| Formula | System | Functional | Remark | Result |
|---|---|---|---|---|
| GaAs0.3125Sb0.6875/In0.75Ga0.25As on AlAs0.375Sb0.625(110) | - | HSE06 with spin–orbit coupling | - | electron barrier from the first layer into the second -0.638 eV; hole barrier from the first layer into the second 0.485 eV; computed first layer's gap 0.573 eV; computed second layer's gap 0.421 eV |
| hexagonal Zr5Si3(0001)/trigonal SnSe2(0001) Schottky contact | - | r2SCAN+rVV10 with HSE06 band edges | this method failed a lab check: a barrier's change between two metals on one substrate | electron barrier 0.21 eV; hole barrier 1.06 eV |
| Mg(0001) on Ta-ended Ta2N(0001) (ε-Fe2N structure) | - | r2SCAN+rVV10 | - | work of separation 3.02 J/m²; work of adhesion (at most twice the metal's surface energy) 1.33 J/m²; contact angle 0 degrees; spacing 2.44 Å |
| cubic TaN(100)/cubic Si(100) Schottky contact | - | r2SCAN+rVV10 with HSE06 band edges | this method failed a lab check: a barrier's change between two metals on one substrate | electron barrier 0.69 eV; hole barrier 0.42 eV |
| TaN(10-10) [P-62m] deposited on tetragonal TaO2(100) | - | r2SCAN+rVV10 | - | work of separation 5.21 J/m²; shortest distance across 2.12 Å; contact potential 0.43 eV |
| orthorhombic ZrSi2(010) deposited on tetragonal BaAu2O4(112) | - | r2SCAN+rVV10 | this method failed a lab check: work of separation | work of separation 5.34 J/m² |
| PtSi on Si(111), with segregated B | - | r²SCAN | - | interface energy 0.92 J/m² |
| F-43m ZnS(111)A on P21/c BaO2H2(001) | - | r2SCAN+rVV10 with HSE06 band edges | - | valence offset (film less substrate) 1.93 eV; conduction offset (film less substrate) -1.15 eV |
| F-43m BeSe(110) on P-3m1 Rb2PtC2(10-10) | - | r2SCAN+rVV10 with HSE06 band edges | - | valence offset (film less substrate) -3.22 eV; conduction offset (film less substrate) -1.37 eV |
| Mo/GaN(10-10) Schottky junction | - | r2SCAN with HSE06 band edges | this method failed its lab check | electron barrier 0.92 eV; hole barrier 2.23 eV |
| Ru(0001) bonded to N-terminated MoN(11−20) (δ-MoN structure) | - | r2SCAN+rVV10 | - | work of separation 3.29 J/m²; work of adhesion (at most twice the metal's surface energy) 3.29 J/m²; contact angle 89 degrees; spacing 0.86 Å |
| GaAs/a-Ta0.6Hf0.4O2.3 interface | - | r²SCAN | a learned potential made the glass; this method failed its lab check | insulator density 7.550 g/cm³; insulator's optical permittivity 4.013 |
| Fd-3m Si(100) on R-3m NaTmS2(10-14) | - | r2SCAN+rVV10 with HSE06 band edges | 4f levels left out | valence offset (film less substrate) 1.86 eV; conduction offset (film less substrate) -0.19 eV |
| β-(AlxGa1−x)2O3 (x = 0.625)/β-Al1.5In0.25Ga0.25O3 heterojunction, (010) orientation, at the in-plane lattice constant of β-Ga2O3 | - | a dielectric-dependent hybrid with spin–orbit coupling | - | electron barrier from the first layer into the second -0.315 eV; computed first layer's gap 6.367 eV; computed second layer's gap 6.176 eV |
| Mo(110) bonded to Ta2O5(111) (B-type pentoxide structure) | - | r2SCAN+rVV10 | - | spacing 1.45 Å |
| rhombohedral CaCO3(0001)/hexagonal MoSe2(0001) | - | r2SCAN+rVV10 with HSE06 band edges | - | valence offset (film less substrate) -1.64 eV; conduction offset (film less substrate) 4.10 eV |
| amorphous SiO2/largely crystalline HfO2 stack with an Ta–V oxide layer, 75% Ta and 25% V | - | r2SCAN with HSE06's opening | a learned potential made the glass | computed slab gap 3.594 eV |
| CoAl/CdSe(0001) Schottky junction | - | r2SCAN with HSE06 band edges | this method failed a lab check: a barrier's change between two contacts on one III–V crystal; this method failed a lab check: a barrier's change between two nitrides or other such compounds on Si or Ge | electron barrier 0.03 eV; hole barrier 1.38 eV |
| B in place of Si at the interface of TiSi(001) on Si(111) | 0.49×10¹⁴ per cm² | r²SCAN | another sort of site lies lower; the contact is strongly strained; the reference site may not be converged; an idealized interface; this method failed its lab check | segregation energy (from the interior of Si) -0.43 eV; segregation energy (from the interior of TiSi) -0.81 eV |
| cubic TiN(100) deposited on tetragonal PbTiO3(210) | - | r2SCAN+rVV10 | - | shortest distance across 2.00 Å; interface dipole -0.62 eV |
| Au/CdS(10-10) Schottky junction | - | r²SCAN | - | interface energy 0.78 J/m² |
| ScPd3/ZnS(110) Schottky junction | - | r2SCAN with HSE06 band edges | this method failed its lab check | electron barrier 1.10 eV; hole barrier 2.25 eV |
| cubic Pd(100) deposited on cubic BN(110) | - | r2SCAN+rVV10 | - | shortest distance across 2.09 Å; interface dipole -0.15 eV |
| Ti3Au on InP(001) | - | r2SCAN with HSE06 band edges | this method failed its lab check | electron barrier 0.40 eV; hole barrier 0.94 eV |
| In(101) bonded to ZrSiO4(100) (zircon structure) | - | r2SCAN+rVV10 | this method failed a lab check: a work of adhesion's change between two substrates | work of separation 0.56 J/m²; work of adhesion (at most twice the metal's surface energy) 0.56 J/m²; contact angle 85 degrees |
| ScSn2/BP(001) Schottky junction | - | r²SCAN | - | interface energy 0.55 J/m² |
| Al0.0625Ga0.9375Sb/Al0.1875Ga0.8125Sb on InAs(001) | - | HSE06 with spin–orbit coupling | - | electron barrier from the first layer into the second 0.106 eV; hole barrier from the first layer into the second 0.053 eV; computed first layer's gap 0.652 eV; computed second layer's gap 0.810 eV |
| monolayer Bi2Se3 on Mo(100) | - | r2SCAN+rVV10 | the sheet didn't stay whole | unrelaxed work of separation 5.021 J/m²; spacing 1.662 Å; work function of the contact 3.913 eV; change of vacuum level on adding the sheet 1.151 eV |
| ZrRuSi/Si(110) Schottky junction | - | r2SCAN with HSE06 band edges | this method failed its lab check | electron barrier 0.31 eV; hole barrier 0.81 eV |
| Sr/CdS(000-1) Schottky junction | - | r2SCAN with HSE06 band edges | this method failed a lab check: a barrier's change between two contacts on one III–V crystal; this method failed a lab check: a barrier's change between two nitrides or other such compounds on Si or Ge | electron barrier -0.53 eV; hole barrier 2.69 eV |
| WS2 monolayer/a-Y0.7Al0.3O1.09N0.27 interface | - | r2SCAN with hybrid band edges | a learned potential made the glass; this method failed its lab check | electron barrier 2.818 eV; hole barrier -0.444 eV |
| PdH/Si(100) Schottky junction | - | r2SCAN with HSE06 band edges | this method failed its lab check | electron barrier 0.64 eV; hole barrier 0.48 eV |